Simulation summary

PET-MAD-S 1.6+D3(BJ) (machine-learned potential) run on trigonal Al3As6Ga2In [#156] finished: energy relative to the composition-weighted average of InGa5As6 and InAl5As6 in their P3m1 forms = 0.661 meV per atom
GGA-PBE run on InSc2, (10-10) surface slab, with a thickness of about 9 Å finished: N(E) within ~0.2 eV of E_F = 0.940 states/eV per atom
revPBE run on (11-20)-oriented trigonal AsBInP surface [#156], 5.6 Å thick film finished: IP = 4.73 eV
PET-OMat-S (machine-learned potential) run on (100)-oriented orthorhombic GeNi surface, 7.9 Å thick film finished: surface energy γ = 1.63 J/m²
r²SCAN run on Mg2Hg2S3Se [R3m], (11-20) surface, 10.5 Å film finished: average nearest-neighbour interatomic distance = 2.455 Å, slab thickness between the outermost nuclei = 8.801 Å, min. internuclear distance = 2.381 Å
MACE-MPA-0 (machine-learned potential) run on orthorhombic O3PbSr [#63] finished: VRH shear modulus G = 50.92 GPa, Hill Young's modulus E_H = 131.5 GPa, highest zone-center phonon frequency of the computed cell = 567.5 cm^-1
r²SCAN run on (010)-oriented orthorhombic CN2Ti3 surface [#65], 6.4 Å thick film finished: N(E) within ~0.2 eV of E_F = 0.272 states/eV per atom
r²SCAN run on (001)-oriented rock salt PbSe surface [#225], 15.3 Å thick film (remark: doubtful: it includes the strain energy of another functional's geometry) finished: surface energy γ = 0.24 J/m²
r²SCAN run on cubic Nb3Ta [#225] finished: N(E) within ~0.4 eV of E_F = 1.321 states/eV per atom, highest zone-center phonon frequency of the computed cell = 207.3 cm^-1, enthalpy of mixing ΔH_mix with respect to pure Im-3m niobium and Im-3m tantalum = 3.767 meV per atom
PBE+D3(BJ) run on beta-GaSe [P63/mmc], sheet, 2 layers finished: average nearest-neighbour interatomic distance = 2.461 Å, out-of-plane distance between the outermost atoms = 12.80 Å, mean interlayer distance = 7.988 Å
HSE06@PBE run on (11-20)-oriented trigonal AlGaN2 surface [#156], 4.8 Å thick film finished: calculated bandgap = 2.70 eV
PET-OMAD-S (machine-learned potential) run on AgAu3Cd4Sb4 [P-43m] finished: Debye temperature from elastic constants = 133.2 K